Crystal, Symmetry, Case, Functional, Calculated energy gap [eV]
Ca2ZnCdAs2, P2/m, -, PBEsol+D3, 0.60
Li2CdTl, F-43m, "(110) surface, 4.8 Å film", GGA-PBEsol, 0.00
NaPSe3(010) surface, C2/m, 11.5 Å film, GGA-PBEsol, 1.07
Zr2ZnN(100) surface, Cmcm, 4.9 Å film, HSE, 0.00
Pd2AuSn4, R-3m, -, optB86b-vdW, 0.00
Ta2Ru(101) surface, P4/mmm, 12.1 Å film, HISS+SOC, 0.00
LaYBi2(11-20) surface, R-3m, 9.1 Å film, GGA-PBEsol, 0.00
Co3PtNi2, -, "film with its surfaces parallel to the (001) planes, about 10 Å thick, with Ru for the outermost Co", HSE, 0.00